Calculated properties

At the LDA level, La$_2$RuSi [R3m, no. 160] (remark: doubtful: it includes the strain energy of another functional's geometry) shows a formation energy of -0.45 eV/atom.
According to MACE-MPA-0+D3(BJ) (machine-learned potential), an O-for-Se substitution in skippenite (Bi$_2$Se$_2$Te) [R$\bar{3}$m, no. 166] (1 in 14) has a substitution energy of -0.90 eV.